First-principles data

monoclinic C16H12CdN6O4 (space group No. 15) / r²SCAN+rVV10 / volume: 9.8 Å³/atom
tetragonal Mg5Ag4Ga (space group No. 123) / r2SCAN / volume: 18.1 Å³/atom